PBEsol run on Hg3 S1 Se2 Te1 Zn1 (space group Cm, No. 8) finished: incompressibility = 52 GPa
HSE06 run on V6IrNi (space group Pm-3) finished: incompressibility = 247 GPa
PBEsol run on Bi1 O1 P1 Sr4 (space group I4mm, No. 107) finished: incompressibility = 44 GPa
rVV10 run on Al1 Cl5 H2 (space group P1, No. 1) finished: incompressibility = 8 GPa